Calculated properties

2H-SnS2 in P-3m1, -2.4% biaxial strain in the (0001) plane / PBE+D3(BJ) / (0001) out-of-plane strain 2.028 %
Mg2LaTaO6 in R-3, +2% biaxial strain in the (0001) plane / PBEsol / (0001) out-of-plane strain -1.313 %
HfMoS$_2$Te$_2$ in P3m1, +0.8% equibiaxial strain in (0001) / rev-vdW-DF2 / (0001) out-of-plane strain -0.639 %
Ge2SbGaTe5 in P3m1, +3% biaxial strain in the (0001) plane / rev-vdW-DF2 / (0001) out-of-plane strain -3.811 %
Ge2VSbTe5 in P3m1, -1.6% biaxial strain in the (0001) plane / rev-vdW-DF2 / (0001) out-of-plane strain 1.443 %
BiMn2ScO6 in R3, -0.8% biaxial strain in the (0001) plane / PBE / (0001) out-of-plane strain 0.944 %
β-moly disilicide, +3% equibiaxial strain in (0001) / PBE / (0001) out-of-plane strain -1.663 %
trisilver arsenide in P6$_3$cm, +1.5% equibiaxial strain in (0001) / PBEsol / (0001) out-of-plane strain -1.568 %